DFT results

single Mo adatom on suspended graphene containing a H-passivated divacancy, one H on each of its 4 edge atoms; RPBE on r2SCAN+rVV10 geometries (remark: not checked against measurements; a lower state that displaces an atom of the sheet isn't counted); ΔE‡ for passage through the sheet from the most stable site: 3.48 eV
Ru-decorated Σ9 (221)[11̄0] symmetric tilt grain boundary in bcc Mo, dopant on Mo site, 1.12 dopant atoms/nm²; LAK + Landauer transport (remark: the same calculation in r2SCAN missed its lab check on pure metals' clean boundaries; may not be converged); solute-induced increase in specific grain boundary resistance: -0.002 fΩ m²; RA: 0.942 fΩ m²; 1 − T̄ (T̄ = mean electron transmission probability): 52.0 %; Landauer G/A: 0.5521 ×10¹⁵ S/m²